Calculated properties

1. tetragonal lanthanum tantalate (#115): GGA-PBEsol formation energy -3.0 eV/atom
2. rhombohedral Ba2HgGa2O6 (#166): PBE+D3 (remark: doubtful: it includes the strain energy of another functional's geometry) formation energy -1.7 eV/atom
3. monoclinic Pd3Ag3Sn2 (#6): GGA-PBEsol formation energy -0.1 eV/atom
4. cubic Sn2FeH6 (#225): MACE-MPA-0 (machine-learned potential) formation energy 0.2 eV/atom
5. cubic CrFeCoAg (#216): r²SCAN (remark: doubtful: it includes the strain energy of another functional's geometry) formation energy 0.5 eV/atom
6. orthorhombic TiPtSi2 (#47): r²SCAN formation energy -0.6 eV/atom
7. FeNi2Se4 (Fd-3m): GGA-PBEsol formation energy -0.3 eV/atom
8. tetragonal Y2ScInN4 (#119): PET-MAD-S 1.6 (machine-learned potential) formation energy -1.5 eV/atom
9. tetragonal Pb2GaTaN4 (#99): MACE-MPA-0+D3(BJ) (machine-learned potential) formation energy -0.2 eV/atom
10. orthorhombic PtNi2GaAl2 (#65): PET-OMat-S (machine-learned potential) formation energy -0.6 eV/atom
11. monoclinic Au3CuSn4 (#10): GGA-PBEsol formation energy -0.2 eV/atom
12. orthorhombic scandium tantalate (#36): GGA-PBEsol (remark: doubtful: it includes the strain energy of another functional's geometry) formation energy -3.1 eV/atom
13. Cu2CoAuP2 (Pmn21): PW91 (remark: doubtful: it includes the strain energy of another functional's geometry) formation energy 0.0 eV/atom
14. orthorhombic BST50 (#25): GGA-PBE formation energy -3.1 eV/atom
15. hexagonal ordered Ge0.75Sn0.25 (#186): SevenNet-l3i5 (machine-learned potential) formation energy 0.0 eV/atom
16. orthorhombic FeNi3Si2O8 (#26): PBE+U formation energy -2.2 eV/atom